TASK run on As dangling bond backed by one each of Al, Ga and In, with an O atom added, near the interface of Al₂O₃ on As-terminated In₀.₅Ga₀.₅As(001), 0.8 Å deep in In₀.₅Ga₀.₅As, measured from interface 2, its As-terminated (001) bottom face adjoining Al₂O₃ (remark: one site in one model; shallow levels aren't counted; a lower structure may be missing; the passivant also bonds to other atoms) finished: preferred charge state in the p-type limit (Fermi level at the In₀.₅Ga₀.₅As VBM) = 1 e, q (EF at In₀.₅Ga₀.₅As CBM) = -1 e